First-principles data

When Sc5RuAl4 (P4/mmm) is calculated with rev-vdW-DF2 (remark: doubtful: it includes the strain energy of another functional's geometry), the formation energy is -0.55 eV/atom.
When tetragonal In2SeBr4 (I4/mmm) is calculated with PBEsol, the formation energy is -0.51 eV/atom.